DFT results

- a single Pd adatom on Pt(110): DFT (PBEsol) distance to the nearest Pt atom (at the easiest hop's saddle) 2.50 Å, height above the clean surface's outermost atom (at the easiest hop's saddle) 1.41 Å, Bader charge (at the easiest hop's saddle) 0.12 e, magnitude of its Hirshfeld spin moment (at the easiest hop's saddle) 0.00 μB